Calculated properties

Calculations on S substituting for O in Cu6InO8 in I4/mmm (1 in 16) with PBEsol yield a ΔE$_{sub}$ of 2.15 eV.
Calculations on Nb substituting for Ti (14-fold site) in Ti6Ga2C in P-62m (1 in 18) with HSE06 yield a ΔE$_{sub}$ of 0.27 eV.